TiN(100) (bare) versus OH-terminated a-SiO2 at 4.1 per nm², initial uptake of (1-ethyl-1,4-cyclohexadiene)(ethylbenzene)ruthenium after the inhibitor (dimethylamino)trimethylsilane (100 Pa; a layer with a one-molecule gap in each cell wherever it stays), precursor pressure of 10 Pa; transition-state theory on optB88-vdW//r2SCAN+rVV10 (no better than guessing on published processes) (remark: r2SCAN+rVV10 missed its lab check on sticking probabilities; first steps on ideal surfaces, not a film's selectivity; one patch of a glass that a learned potential made; the limits are for a further step that takes 1 s or no time; the reference surface relaxed to a lower form; the slab has a lower form; this approach missed its lab check on selectivity; uptake on SiO2 is rough; uptake on TiN(100) may be too low); lower limit of log10 of the uptake rate on TiN(100) over that on SiO2 (150 °C) 0.6; lower limit of log10 of the uptake rate on TiN(100) over that on SiO2 (250 °C) 0.7; upper limit of log10 of the uptake rate on TiN(100) over that on SiO2 (150 °C) 16.3; upper limit of log10 of the uptake rate on TiN(100) over that on SiO2 (250 °C) 11.4